Task: estimate the BEEF-vdW result for VWSi₂ in P6̄m2.
Answer: calculated E_g 0.00 eV

Task: estimate the TPSS result for Cd₃MgO₄ in Pmmm.
Answer: calculated E_g 0.00 eV

Q: What does LAK give for Cs4BeSb2 in R-3m?
A: The electron effective mass m* is 0.34 mₑ.

Q: What does PBEsol give for WCaF₆ in P312 (with the lattice vectors of SrWF₆)?
A: The lowest optical phonon frequency at Γ (imaginary shown as negative) is 87.67 cm^-1.

Q: What does LDA give for Co₂LaGe₂ in I4/mmm?
A: The average DOS within approximately ±0.4 eV of the Fermi level is 0.891 states/eV per atom.

Q: What does PET-MAD-S 1.6 (machine-learned potential) give for Cu₂SiSTeSe in P2₁?
A: The lowest optical phonon frequency at Γ (imaginary shown as negative) is 48.42 cm^-1.

Task: estimate the HSE06 result for BiRbK₂F₆ in R3 (remark: doubtful: it includes the strain energy of another functional's geometry).
Answer: mixing energy relative to Rb₃BiF₆ and K₃BiF₆ in the R3 structure 0.506 meV atom⁻¹

Task: estimate the PBEsol result for Mg₅SrAs₄ in P3̄m1.
Answer: calculated E_g 0.95 eV

Q: What does SOGGA11 give for Zr5In in Cmmm?
A: The formation energy is -0.16 eV per atom.

Task: estimate the r2SCAN+SOC result for TiMoCN in Pmm2.
Answer: volume per atom 10.2 Å3/atom

Q: What does LAK give for InB₃N₄ in P4̄3m (under an applied pressure of 6 GPa)?
A: The volume per atom is 8.1 Å3/atom.

Q: What does r2SCAN give for Zn₄MgSeTe₄ in Imm2?
A: The maximum first-shell bond length around zinc is 2.646 Å.

Task: estimate the optB86b-vdW result for Ru₃MoTaTi in P3m1.
Answer: volume per atom 15.0 Å3/atom

Task: estimate the PET-OMAD-S (machine-learned potential) result for LaInSe2 in P21/m.
Answer: bulk modulus 50 GPa

Task: estimate the r2SCAN result for KGaTe2 in I4/mcm.
Answer: formation energy -0.85 eV per atom

Q: What does SCAN+rVV10 give for Al₃GaSb₄ in P4̄3m?
A: The volume per atom is 29.0 Å3/atom.

Task: estimate the TM result for Mg₃ZnSr₃Si₂ in P6̄2m.
Answer: formation energy -0.28 eV per atom

Task: estimate the r2SCAN+rVV10 result for SrCa2N2 in P-3m1.
Answer: hole eff. mass (directional harmonic avg.) 1.435 mₑ

Q: What does PBEsol give for Al₂In₂N₃As in Pm?
A: The volume per atom is 15.3 Å3/atom.

Q: What does PBEsol give for SrCAs₂ in R3̄m?
A: The lowest optical phonon frequency at Γ (imaginary shown as negative) is 72.23 cm^-1.

Q: What does HSE06 give for MnTi₃Mo₂ in R3̄m?
A: The Voigt–Reuss–Hill shear modulus is 89.06 GPa, the VRH Young's modulus is 228.7 GPa, the stiffness matrix element C11 is 290.7 GPa, the stiffness matrix element C12 is 79.32 GPa, the stiffness matrix element C13 is 138.3 GPa and the stiffness matrix element C33 is 306.2 GPa.

Task: estimate the r2SCAN result for PdCoSrBaN in Imma.
Answer: crystal density 6.241 g/cm^3, mean nearest-neighbour (NN) spacing 2.465 Å, cell length a 6.975 Å, lattice parameter b 7.826 Å, length of lattice vector c 7.883 Å and mean interatomic distance between strontium and its 2 nearest neighbouring atoms 2.715 Å

Q: What does MEAM (force field) give for delta-Pd2Al3 in P-3m1?
A: The lowest optical phonon frequency at Γ (imaginary shown as negative) is 90.45 cm^-1.

Q: What does optB86b-vdW give for Au₂HfSr in P4/mmm?
A: The lowest optical phonon frequency at Γ (imaginary shown as negative) is 64.94 cm^-1.